Computed values

Calculations on a free-standing rutile (P42/mnm) TiO$_{2}$(110) slab with 6 cation layers (2×1 cell, bare, 1 Hf_Ti per 38 Å² cell, dopants in the outermost cation layer) with one-shot HSE06 on r2SCAN+rVV10 orbitals and geometries (remark: not checked against measurements) yield a solution energy (taking up monoclinic HfO2 and giving off rutile TiO2) of 0.603 eV per Hf.